Calculated properties

formula & system & functional & shortest distance from the molecule's Cl to the surface's Ti [Å] & height of the precursor's W above the undisturbed layer's top heavy atom [Å] & net Bader charge of the adsorbed molecule [e] \\
\hline
pristine TiN(100) & WCl5 adsorbed on a full inhibitor layer of acetic acid (bound by AcOH → C2H3O2* + ½ H2; 5.6 per nm²), less one molecule per cell,, 1.78 nm² of surface per supercell & r2SCAN+rVV10 & 2.56 & 0.1 & -0.83 \\